At the HSE06+D3 level, Ag2 Cd1 Sn1 Te4 (space group I-4) (treated as non-magnetic) shows a calculated band-gap energy of 0.91 eV.